First-principles data

Within r2SCAN, La2Pt3Zn (space group Fmmm) is found to have a CIELAB lightness L* of 73, a CIE 1976 a* coordinate of 1, a CIELAB b* of -2 and a chroma in the CIE L*a*b* colour space of 3.

LiLa<sub>2</sub>Al<sub>3</sub> (space group R-3m) was studied in r2SCAN, where its CIELAB lightness L* equals 84, its CIE 1976 a* coordinate equals -3, its CIELAB b* equals 1 and its chroma in the CIE L*a*b* colour space equals 3.

Within r2SCAN+rVV10, Ag2InBi2 (space group P21/m) is found to have a CIELAB lightness L* of 89, a CIE 1976 a* coordinate of 0.00, a CIELAB b* of 0.00 and a chroma in the CIE L*a*b* colour space of 0.00.

Within r2SCAN, MgPd<sub>2</sub>Al<sub>2</sub> (space group P4/mbm) is found to have a CIELAB lightness L* of 81, a CIE 1976 a* coordinate of -3, a CIELAB b* of 0.00 and a chroma in the CIE L*a*b* colour space of 3.